According to HSE06, monoclinic Cs6RbKAu4P4 [Cm, #8] has a mean nearest-neighbour (NN) distance of potassium for a coordination number of 15 of 3.924 Å and a mean nearest-neighbour (NN) distance of rubidium for a coordination number of 15 of 3.959 Å.